With optB88-vdW//rev-vdW-DF2, we obtain for CH2CH2OH adsorbed on Cu(111) (remark: the same calculation in rev-vdW-DF2 missed its lab check) an E_form (ref. CH4(g), H2O(g), H2(g)) of 2.10 eV.